r2SCAN gives Mg4 Nb1 O16 Ti5 (P1) (remark: the magnetic order is undecided) a magnetic moment of 0.04 Bohr magnetons per atom.
r2SCAN+rVV10 gives In1 Sc4 Se6 (Cmcm) an elongation of the Wulff shape of 1.03, a Wulff shape flatness of 1.038, a largest {hkl} Wulff area fraction of 36 %, a weighted surface energy of the Wulff shape of 0.59 J m-2, a formation energy of a 5 nm nanoparticle of -1.578 eV/atom and an ECS sphericity of 0.90.
r2SCAN predicts that the (10-10) surface of AcMg6Zn4 (P-6m2) has a r²SCAN adsorption energy E_ads of molecularly adsorbed CH4 of -0.16 eV.
HSE06 gives Al2 O5 V1 (Cmcm) (remark: the magnetic order is undecided) a magnetic moment of 0.12 Bohr magnetons per atom.
r2SCAN+rVV10 predicts that a (10-1)-oriented Co1 Ga3 N20 O56 surface (C2) (ISPIN = 1) has a γ_surf of 0.22 J m-2.
r2SCAN gives N1 Ta1 Zr1 (P4/nmm) a crystal density of 10.95 g/cm³, a decomposition energy ΔE_d (compound minus competing phases) of 33 meV atom⁻¹, an atomization energy per atom of 7.42 eV/atom and an electronic density of states at the Fermi level N(E_F) of 0.47 per eV per atom.
r2SCAN+rVV10 predicts that neutral V_In in In1 Sb2 Te4 (R-3m) (In-rich conditions) has an E_form of 0.32 eV.
r2SCAN predicts that Al1 B32 Y8 (Imm2) (ISPIN = 1) has a mean atomic volume of 10.3 Å³ per atom.